Simulation summary

Cs3C14 (C2/m) by r²SCAN+rVV10 → density ρ 4.27 g cm⁻³, cohesive energy per atom 6.53 eV atom⁻¹, density of states at the Fermi energy 0.237 per eV per atom
TiPd2Zn (Fm-3m, no. 225) by DFT (r2SCAN) → density ρ 9.20 g cm⁻³, E_hull (compound itself excluded from the hull) 35 meV per atom, cohesive energy per atom 4.19 eV atom⁻¹, density of states at the Fermi energy 0.66 per eV per atom
Ti2NbAu2B4 (P-3, no. 147) by DFT (r2SCAN) → density ρ 9.81 g cm⁻³, E_hull (compound itself excluded from the hull) 74 meV per atom, cohesive energy per atom 6.00 eV atom⁻¹, density of states at the Fermi energy 0.43 per eV per atom
VSbO5 (P2_12_12_1, no. 19) by r²SCAN+U+rVV10 → density ρ 3.99 g cm⁻³, E_hull (compound itself excluded from the hull) 12 meV per atom